Calculated properties

compound & space group & system & method & remark & result \\
\hline
wurtzite AlN with Sr on 25% of the cation sites and Ge on 25% of the cation sites & - & stress-free, one quasi-random Al24Sr12Ge12N48 cell & PBEsol & the same calculation in r2SCAN+rVV10 missed its lab check & electromechanical coupling kt² 2.5 % \\
vanadium nitride & P-6m2, No. 187 & substitutional Ge on the vanadium site & RPBE on r2SCAN geometries & not checked against measurements & solution energy (against bulk Ge and bulk V) 5.36 eV \\
HfH(NH2)Cl2* dissociation to Hf(NH2)Cl2* + H* on the HfN(100) surface exposing both Hf and N & - & - & harmonic transition-state theory on r2SCAN+rVV10//rev-vdW-DF2 & the same calculation in rev-vdW-DF2 missed its lab check on barriers & log10 of the forward rate constant in s⁻¹ (200 °C) -2.5; log10 of the forward rate constant in s⁻¹ (300 °C) 0.4; log10 of the forward rate constant in s⁻¹ (400 °C) 2.3; log10 of the backward rate constant in s⁻¹ (300 °C, per site at unit coverages) 8.3 \\
F-terminated amorphous HfO2 (6.7 F nm⁻²) & - & Cl atom (bonded to Hf; one of 3 alike) of intact adsorbed HfCl4, adsorbed at an areal density of 0.84/nm² & r2SCAN on r2SCAN+rVV10 geometries & one small patch, and a learned potential made the glass; the surface is metastable, as it has a lower form; a bond of the surface opens & Bader charge of Cl (ground state) -0.59 e; Bader charge of Cl (with the core hole, counting its charge) 0.12 e; adsorbate's gain of Bader electrons with the core hole (which overstates the charge transfer) 0.13; range of the initial-state Cl 2p3/2 shifts over the like atoms (highest less lowest) 0.20 eV \\
cubic diamond (carbon) & - & substitutional Ag impurity, charge +1, spin 1, about C3v symmetry, nucleus: C with 4 C at 1.53 to 1.56 Å, 2.55 Å from the atom with the most spin, mean of 3 alike & HSE06 & - & principal ¹³C hyperfine value (smallest in size) 4.88 MHz; principal ¹³C hyperfine value (middle in size) 6.30 MHz; principal ¹³C hyperfine value (largest in size) 6.79 MHz; core-polarization part of the isotropic ¹³C hyperfine coupling -1.03 MHz \\
3R-molybdenum disulphide & R3m, No. 160 & substitutional Ce on the Mo site & r2SCAN+rVV10 & - & Bader charge of the Ce atom (defect charge -1) 1.65 e; Bader charge of the Ce atom (defect charge -2) 1.61 e \\
a-InGaZnO4 surface at a coverage of 6.9 OH/nm² & - & band of the Si-H stretch of SiH2 bonded to two O (2 modes per cell) at the reacting site after the step O-SiH2(NHtBu)* + H2O → O-SiH2(OH)* + tBuNH2 (earlier: SiH2(NHtBu)2 binds at O-H and loses NHtBu as tBuNH2), cell area 1.2 nm² & PBEsol & not checked against measurements; one small patch, and a learned potential made the glass; the product may have lower forms & infrared intensity (per cell, field normal to the surface) 23 km/mol \\
reconstructed clean β-Si3N4(0001) surface after adsorption of 9.3 HF molecules per nm² & - & reaction HF(g) → HF(surface, split or whole), 1.50 nm² surface cell & rev-vdW-DF2//r2SCAN+rVV10 & not checked against measurements; a rebuilt layer, which a real surface needn't reach; its edge-sharing tetrahedra may be unusually reactive & mean reaction energy (from zero up to this coverage) -2.79 eV; mean reaction energy (from 6.0 per nm² up to this coverage) -0.94 eV \\
the product complex of the gas-phase ligand exchange Mo((CH3)3CN)2Cl2 + Al(CH3)3 → Mo((CH3)3CN)2(CH3)Cl + Al(CH3)2Cl & - & singlet & PBE0-D3(BJ)//ωB97X-D3(BJ) & not checked against measurements & enthalpy at 298 K relative to the separated reactants -147.4 kJ/mol \\
w-aluminum nitride & - & Si-Y pair (Si_Al–Y_Al), charge +1, C1 symmetry, atom: the defect's Si, with 4 N as neighbours & PBEsol at r2SCAN's lattice & - & single-atom (Einstein) wavenumber (stiffest axis, with all other atoms held) 577 cm-1 \\
an extra Bi atom in hydrogenated amorphous silicon nitride (SiN:H) with 20% H & - & charge +2, mean over cells' lowest sites & r2SCAN & the glass is a bond-switching model; the guest binds to a flaw of the glass in some cells & Bader charge of Bi 1.23 e; net spin moment 1 μB \\
bixbyite In2O3 & Ia-3 & Si on In's site next to Zn on In's site, charge +1, spin 1/2, on the In site with 6 O at a mean 2.19 Å and the In site with 6 O at a mean 2.19 Å, about C1 symmetry, nucleus: Si with 4 O at 1.65 to 1.68 Å, part of the defect, 2.63 Å from the atom with the most spin & r2SCAN on HSE06 geometries & a lower, rearranged state exists; the isotropic part lacks core polarization & isotropic ²⁹Si hyperfine coupling a 16.7 MHz; axial ²⁹Si hyperfine coupling b (A∥ = a + 2b) -0.50 MHz \\
reaction Mo(CH2CHCH2)Cp(CO)2* + O* → Mo(CH2CHCH2)Cp(CO)* + CO2* on Mo(321) precovered with 10.8 O per nm² & - & surface cell area 1.67 nm² & harmonic transition-state theory on rev-vdW-DF2 & this method missed its lab check on clean surfaces' barriers; an adsorbed state may be short-lived; it may split as it lands; the barrier may be far too high, as the path may not begin at the reactant's lowest pose; the layer rearranges into a higher form than its reference, and a lower one may exist; only an estimate, as no saddle converged; may be too fast, as any rise to the separated fragments isn't counted & log10 of the forward rate constant in s⁻¹ (200 °C, per site at unit coverages) -13.9; log10 of the forward rate constant in s⁻¹ (300 °C, per site at unit coverages) -9.4; log10 of the forward rate constant in s⁻¹ (400 °C, per site at unit coverages) -6.3 \\
gas-phase reaction RuCp2 + Si(NH2)(OSiH3)3 → Ru(NH2)Cp + Si(OSiH3)3(cyclo[CHCHCHCHCH]) & - & second reactant: a molecular model of an amino group on oxide; surface modeled: silicon oxynitride & PBE0-D3(BJ)//ωB97X-D3(BJ) & not checked against measurements & reaction enthalpy at 298 K 330.8 kJ/mol \\
(SH + H)/Ge(100)-(2×1) (one pair on each dimer, every SH on the same side of the row) & - & etch step (*Ge)2(*GeH)Ge(SH) + HCl(g) → (*Ge)2(*GeH)GeCl + H2S(g) (HCl replacing SH), at the Ge (initially S 2.27 Å, Ge 2.45/2.46/2.51 Å) where the 2.27 Å bond breaks, 1.28 nm² cell area & transition-state theory on r2SCAN+rVV10 & this method missed its lab check on barriers & log10 of the rate of crossing the barrier in s⁻¹ (from the gas at 1 Torr, per free site, 25 °C) -5.5; log10 of the rate of crossing the barrier in s⁻¹ (from the gas at 1 Torr, per free site, 250 °C) -2.1; log10 of the rate of crossing the barrier in s⁻¹ (from the gas at 1 Torr, per free site, 600 °C) -0.3; log10 of the rate constant of crossing the barrier in s⁻¹ (from the adsorbed state, 25 °C) -1.7; log10 of the rate constant of crossing the barrier in s⁻¹ (from the adsorbed state, 250 °C) 4.3; log10 of the rate constant of crossing the barrier in s⁻¹ (from the adsorbed state, 600 °C) 7.4 \\
amorphous Ga-Zn oxide (Ga:Zn = 5:1) & - & O atom (bonded to 2 Ga and 1 Zn; 3.22 Å from the defect) at interstitial H (charge -1; as a hydroxyl; nearest metals Ga at 2.5 Å, Zn at 2.5 Å, Ga at 2.6 Å, Ga at 2.7 Å and Ga at 2.9 Å) & r2SCAN & not checked against measurements; a learned potential made the glass; metals trap two of the electrons; without the cell's charged background, about 0.2 eV higher per unit of positive charge; with the core hole its sign may differ & initial-state O 1s binding-energy shift (relative to its element's mean in the defect-free film) 0.01 eV; initial-state O 1s binding-energy shift (relative to the same atom without the defect) -0.06 eV \\
interstitial H near the interface of Al2O3 on cation-terminated In0.5Ga0.5As(001) & - & 0.6 Å into the amorphous Al2O3 from interface 1, the upper cation-terminated (001) face of In0.5Ga0.5As against Al2O3, bonded to 1 O at charge +1, bonded to 1 O at charge -1, Fermi level at the VBM of In0.5Ga0.5As, against H2 molecules & HSE06 & one site in one model; not checked against measurements & formation energy (charge +1) -0.69 eV \\
RhAl & Pm-3m & He trapped at a vacancy of Al & RPBE on rescaled r2SCAN geometries & not checked against measurements & log10 of the vacancies per host atom needed to trap half of the He (100 °C) -49.0; log10 of the vacancies per host atom needed to trap half of the He (400 °C) -26.8; log10 of the vacancies per host atom needed to trap half of the He (800 °C) -16.5 \\
clean Si-Co-Si trilayer-terminated CoSi2(111) & - & surface Si atom (bonded to 3 Co and 3 Si, and to Cl of the adsorbate; level with the adsorbate-free surface's top heavy atom; one of 2 alike) beside intact adsorbed AlMeCl2, adsorbed at an areal density of 0.91/nm² & r2SCAN+rVV10 & at best metastable, as a reacted form is lower & shortest bond length Si-Co 2.25 Å; longest bond length Si-Co 2.29 Å; shortest bond length Si-Si 2.56 Å; longest bond length Si-Si 2.61 Å; bond length Si-Cl (to the adsorbate) 2.31 Å \\
N vacancy near the interface of pseudomorphic Al0.5Ga0.5N on GaN(0001) & - & depth 1.5 Å in Al0.5Ga0.5N from interface 2, GaN N-face (000-1) contacting Al0.5Ga0.5N, bonded to 2 Al and 2 Ga & HISS & one site in one model; a metastable level in HSE06; the same calculation in HSE06 missed its lab check & transition level above valence band of GaN (+3/+2) 0.87 eV; transition level above valence band of GaN (+2/+1) 0.82 eV \\
Si(110), with one F on each top Si atom & - & etch step (*Si)(*SiF)SiF2 + F(g) → (*Si)SiF3 + *SiF• (F• breaking the Si-Si chain bond; once the site has reacted with 1 F2), 1.25 nm² cell & r2SCAN+rVV10 & not checked against measurements & reaction energy (from the separated reactants to the product) -3.95 eV \\
amorphous In-Zn oxide (In:Zn = 2:1) & - & O atom (bonded to 1 In and 2 Zn; 2.88 Å from the defect) at an O vacancy holding two H (charge 0; as two H on metals; the missing O was bonded to 4 In; nearest metals In at 2.1 Å, In at 2.3 Å, In at 2.4 Å, In at 2.8 Å and Zn at 3.7 Å) & r2SCAN & not checked against measurements; a learned potential made the glass; with the core hole its sign may differ & initial-state O 1s binding-energy shift (relative to its element's mean in the defect-free film) -0.33 eV; initial-state O 1s binding-energy shift (relative to the same atom without the defect) -0.03 eV \\
amorphous indium gallium zinc oxide with an atomic ratio of In:Ga:Zn = 3:2:1 & - & 36 In atoms, quenched sample no. 6, free of defects & HSE06 on r2SCAN geometries & such values missed their lab check, which had only other elements; a learned potential made the glass & mean size of the quadrupole coupling C_Q of ¹¹⁵In (over all) 198 MHz; mean size of the quadrupole coupling C_Q of ¹¹⁵In (over the 19 bonded to 5 O) 192 MHz; mean size of the quadrupole coupling C_Q of ¹¹⁵In (over the 16 bonded to 6 O) 204 MHz \\
PbF2(111) in the β phase & - & reaction PbH* + F* + SiH4(g) → PbH2* + SiH3F(g) at a top Pb atom (originally bonded to 7 F), 1.35 nm² surface cell & RPBE//r2SCAN+rVV10 & not checked against measurements; a state may be metastable; may include a rearrangement of the surface & reaction energy of the ligand's uptake 0.19 eV \\
Zn_4/TiO2(110) (rutile, clean surface) & - & most stable isomer not lying flat on the surface & r2SCAN+rVV10 & depends on the slab's thickness & shortest Zn-Zn distance within the cluster 2.37 Å; shortest distance to a surface O atom 2.04 Å; net Bader charge on the cluster 1.48 e; net Hirshfeld spin moment on the cluster 0.0 μB; adhesion energy against the free cluster frozen in this shape (positive if bound) 3.63 eV \\
Y on Ti's site in amorphous Ru50Ti50 & - & mean over sites & RPBE on r2SCAN geometries & not checked against measurements; a learned potential made the glass; only 1 site gave a value & substitution energy (against bulk Y and bulk Ti) 1.46 eV \\
amorphous GaZnO_x (Ga/Zn = 2/1) & - & O atom (bonded to 2 Ga and 1 Zn at 1.80 to 2.13 Å), quenched sample no. 7, free of defects & HSE06 on r2SCAN geometries & such values missed their lab check; a learned potential made the glass & quadrupole coupling C_Q of ¹⁷O 5.36 MHz \\
wurtzite gallium nitride & P6_3mc, No. 186 & F-Mn pair (F_N–Mn_Ga), charge +2, spin 2, about Cs symmetry, nucleus: Mn with 3 N at 1.90 to 1.92 Å and 1 F at 2.29 Å, part of the defect and with the most spin & r2SCAN on HSE06 geometries & transition-metal guests' couplings missed their lab check; the orbital term is left out, and may be large & isotropic ⁵⁵Mn hyperfine coupling a 33.2 MHz; axial ⁵⁵Mn hyperfine coupling b (A∥ = a + 2b) 19.6 MHz \\
Si-N bond breaking by H2O (aqueous, Si3N4 cluster model SiF3-NHSiH3) & - & no further explicit waters, etchant at 1 mol/L, associative path & ωB97M-V/SMD//B3LYP-D4 & this method missed its lab check; the change with temperature is unreliable; ωB97M-V's Si-N barriers are far below those from measured etch rates & Gibbs energy barrier at 80 °C (largest rise from the reactants or any minimum reached first) 110.8 kJ/mol; log10 of the Eyring rate per bond in s⁻¹ (80 °C, in pure water) -3.5; Gibbs energy barrier at 160 °C (largest rise from the reactants or any minimum reached first) 119.0 kJ/mol; log10 of the Eyring rate per bond in s⁻¹ (160 °C, in pure water) -1.4 \\
Al2O3 on InGaZn4O7 (both amorphous) & - & O atom (bonded to 1 H at 0.99 Å, 1 Zn at 1.97 Å and 1 In at 2.16 Å; bonded to the added H; 6.3 Å into the amorphous InGaZn4O7 from the interface) at N on O's site with added H (charge +3; spin moment 1 μB; 5.8 Å into the amorphous InGaZn4O7 from the interface) in a stack & PBEsol ΔSCF on HSE06 geometries & atoms' shifts narrowly missed their lab check; one small model of the interface; includes a wider rearrangement of the stack; atoms move off their sites & initial-state part of the O 1s shift (relative to the mean line inside the amorphous InGaZn4O7 without the defect) 0.89 eV; final-state (screening) part of the O 1s shift (relative to the mean line inside the amorphous InGaZn4O7 without the defect) 0.68 eV \\
gaseous Sb(SH)2 & - & name: bis(sulfanyl)antimony & binary-encounter-Bethe (BEB) theory on G0W0 levels//ωB97X-D3(BJ) & not checked against measurements & electron energy at the peak of the ionization cross section 55 eV \\
clean Cu(111) & - & C atom (bonded to 3 H and C; C-C 1.52 Å; one of 2 alike) of intact adsorbed Ti(OiPr)4, adsorbed at an areal density of 0.67/nm² & r2SCAN ΔSCF on r2SCAN+rVV10 geometries & not checked against measurements; the hole is probably overscreened in this small cell; a charge-transfer final state, so the main line may lie higher & core-level C 1s binding-energy shift (relative to C bonded to 3 H and C in gaseous Ti(OiPr)4, after adding the adsorbate-free surface's work function) 1.18 eV; final-state (screening) part of the C 1s shift (relative to C bonded to 3 H and C in gaseous Ti(OiPr)4, after adding the adsorbate-free surface's work function) -0.89 eV \\